crystal	space group	theory	atomic volume [Å^3/atom]
Zr₂HfN₃	P3̄m1	r2SCAN meta-GGA	11.9
Al2BP3	Imm2	DFT (PBEsol)	17.1